| Formula | Space group | Method | Result |
|---|---|---|---|
| La2Fe2In | P4/mbm, no. 127 | PBE | cell parameter a 7.378 angstrom; cell length c 4.306 angstrom |
| TaNbP2 | Imm2, no. 44 | LDA | cell parameter a 3.293 angstrom; b 3.307 angstrom; cell length c 11.26 angstrom; density ρ 9.094 g/cm3; mean NN distance 2.506 angstrom |